compound; symmetry; system; functional; ΔE between dopant acceptor level E_A and nearest band edge [eV]
GaRbO2; I-42d; zinc atom occupying a gallium lattice site; derived from HSE06, and from the study of a defect (r²SCAN, against HSE06's band edges, with one trapped carrier's self-interaction removed); 1.91